Calculated properties

Q: What does r2SCAN give for the TaSbO₄ (0 1 0) surface (Pnna) (outermost layer a half layer of Sb, subsurface O)?
A: The theoretical surface electronic gap is 3.43 eV.

Task: estimate the r2SCAN+U result for the CaVO₂ (213̄4) surface (R3̄m) (outermost layer CaVO₂, subsurface CaVO₂).
Answer: theoretical surface electronic gap 0.86 eV

Q: What does r2SCAN give for the calcite-type ScBO₃ (101̄4) surface (outermost layer O, subsurface ScBO)?
A: The theoretical surface electronic gap is 4.30 eV.

Task: estimate the r2SCAN result for the double perovskite NaLa₂IrO₆ (1 1 3̄) surface (outermost layer O, subsurface 2 O).
Answer: theoretical surface electronic gap 0.30 eV

Task: estimate the r2SCAN+rVV10 result for the C₁₀H₁₄CdN₄O₄ (0 0 1) surface (P1̄) (outermost layer H, subsurface H and H).
Answer: theoretical surface electronic gap 4.86 eV

Task: estimate the r2SCAN+U+rVV10 result for the TiOCl (0 0 1) surface (Pmmn) (outermost layer Cl, subsurface Ti).
Answer: theoretical surface electronic gap 1.39 eV

Task: estimate the r2SCAN result for the Sr₂Sc₂(B₂O₅)(BO₃)₂ (0 1 1̄) surface (P1̄) (outermost layer Sr, subsurface O).
Answer: theoretical surface electronic gap 4.58 eV

Task: estimate the r2SCAN result for the IrSbS (0 1 0) surface (Pca2₁) (outermost layer S, subsurface Ir).
Answer: theoretical surface electronic gap 0.94 eV

Task: estimate the r2SCAN+U result for the CaMnTeO₆ (112̄1) surface (P312) (outermost layer a half layer of O, subsurface a half layer of CaO₂, a half layer of O and MnTe).
Answer: theoretical surface electronic gap 1.26 eV

Task: estimate the r2SCAN result for the Rb₂Pb₄O₇ (0 0 1) surface (P1̄) (outermost layer 2 O, subsurface Pb₂O).
Answer: theoretical surface electronic gap 1.01 eV

Task: estimate the r2SCAN+rVV10 result for the ZnIn₂Te₄ (1 0 0) surface (I4̄) (outermost layer Te, subsurface Te and ZnIn₂).
Answer: theoretical surface electronic gap 1.06 eV

Q: What does r2SCAN give for the Ba₂InSn (0 0 1) surface (P2₁/m) (outermost layer Ba, subsurface Sn)?
A: The theoretical surface electronic gap is 0.21 eV.

Task: estimate the r2SCAN result for the (110) surface of Ba4AgAuO6 (Cmcm) (ending in Ag over O and 2 Ba).
Answer: theoretical surface electronic gap 1.87 eV

Q: What does r2SCAN give for the Ba₂CuO₃ (1 0 1) surface (Immm) (outermost layer Ba, subsurface O) (remark: The ionisation energy lies outside the usual range, so it may be wrong)?
A: The theoretical surface electronic gap is 0.83 eV.

Task: estimate the r2SCAN result for the (010) surface of Sn2Nb2O7 (C2/m) (ending in Sn over 2 O).
Answer: theoretical surface electronic gap 1.92 eV

Q: What does r2SCAN+rVV10 give for the NaCl-type MnTe (1 1 1) surface (outermost layer a half layer of Mn, subsurface Te)?
A: The theoretical surface electronic gap is 0.32 eV.

Task: estimate the r2SCAN result for the Zn₅TeSe₄ (112̄0) surface (R3m) (outermost layer Zn₅TeSe₄, subsurface Zn₅TeSe₄).
Answer: theoretical surface electronic gap 0.98 eV

Task: estimate the r2SCAN result for the zircon-type HoVO₄ (1 1 0) surface (outermost layer 2 O, subsurface HoV) (remark: 4f levels left out).
Answer: theoretical surface electronic gap 2.98 eV

Q: What does r2SCAN give for a (0 0 1) slab of Na₂TmWO₄(PO₄) (Ibca) (outermost layer 2 O, subsurface W) (remark: 4f levels left out)?
A: The theoretical surface electronic gap is 5.21 eV.

Q: What does r2SCAN+U give for the monoclinic Li₂Mn(SO₄)₂ (0 1 0) surface (outermost layer O (out of LiO₂), subsurface SO, LiO (out of LiO₂) and O)?
A: The theoretical surface electronic gap is 4.47 eV.

Q: What does r2SCAN give for the CaMgOS (0 1 0) surface (Pca2₁) (outermost layer CaS, subsurface MgO)?
A: The theoretical surface electronic gap is 3.45 eV.

Task: estimate the r2SCAN+rVV10 result for the Ba₉La₂S₁₂ (1 1 0) surface (C2/m) (outermost layer S, subsurface Ba, S, Ba, S and Ba).
Answer: theoretical surface electronic gap 2.23 eV

Q: What does r2SCAN give for the SrCa₂V₂O₈ (011̄5) surface (R3̄) (outermost layer O, subsurface O and O)?
A: The theoretical surface electronic gap is 3.69 eV.

Q: What does r2SCAN+rVV10 give for the C₂H₂AgClN₂S₂ (0 1 0) surface (P2₁2₁2₁) (outermost layer H, subsurface S, N and C)?
A: The theoretical surface electronic gap is 2.12 eV.